Computed values

crystal  space group  system  functional  density of states within about 0.4 eV of the Fermi level [states/eV per atom]
Mg3Ir2PtIn3  P-62m  neutral N interstitial, 27-atom cell  GGA-PBEsol  0.421